Computed values

| Compound | Symmetry | Method | Remark | Result |
|---|---|---|---|---|
| MgPd₈Pt₂ | C2/m, no. 12 | DFT (r2SCAN) | - | magnetisation μ_0M 0.090 T; electron spin polarisation at ε_F -19 % |
| LiTbTe₂ | P3̄m1, no. 164 | hybrid DFT (HSE06) | 4f levels left out | theoretical minimum direct band gap 2.30 eV; theoretical band gap with SOC 1.15 eV; theoretical spin-orbit-corrected direct band-gap energy 2.08 eV |
| Ni₃Sb₄O₆F₆ | I4̄3m, no. 217 | hybrid DFT (HSE06) | - | theoretical band-gap energy 4.31 eV |
| YAu₃Al₇ | R3̄c, no. 167 | DFT (r2SCAN) | - | 4d orbital population per Y atom (occupied states) 2.2; DOS-weighted average of E − E_F over occupied Y 4d states -2.47 eV; 5d orbital population per Au atom (occupied states) 9.5; DOS-weighted average of E − E_F over occupied Au 5d states -6.15 eV; 3p orbital population per Al atom (occupied states) 2.3; DOS-weighted average of E − E_F over occupied Al 3p states -3.84 eV |